DFT results

Compound & Space group & Theory & Result \\
\hline
HfTi$_{3}$Al$_{8}$ & Cm, no. 8 & DFT (PBEsol) & density of electronic states g(E) within roughly 0.4 eV on either side of the Fermi level 0.456 states/eV per atom \\
NbPt4S4Se6 & P3m1 & HSE06+D3(BJ) & density of electronic states g(E) within roughly 0.4 eV on either side of the Fermi level 0.146 states/eV per atom \\
TaV$_{2}$Mo$_{3}$ & I4/mmm, no. 139 & DFT (PBEsol) & density of electronic states g(E) within roughly 0.4 eV on either side of the Fermi level 0.794 states/eV per atom; G$_{Hill}$ 76.40 GPa; isotropic Young's modulus in the Voigt–Reuss–Hill (VRH) scheme 207.4 GPa; elastic stiffness coefficient c$_{11}$ 339.2 GPa; elastic stiffness coefficient c$_{12}$ 221.1 GPa; elastic stiffness coefficient c$_{13}$ 163.4 GPa \\
CuNbSe3 & C2/m & DFT (PBEsol) & density of electronic states g(E) within roughly 0.4 eV on either side of the Fermi level 0.339 states/eV per atom \\